Calculations on the (001) face of niobium disulfide (#136) (9.9 Å thick film) with PET-OMAD-S (machine-learned potential) yield a surface energy of 1.0 J/m^2.